Simulation summary

CdI2-type FeI₂, two-dimensional crystal, 1 layer by LDA (remark: not the ground state) → work function Φ 5.03 eV
GePb2 (I-4m2), (100) surface, 4.7 Å film by PBE → work function Φ 3.85 eV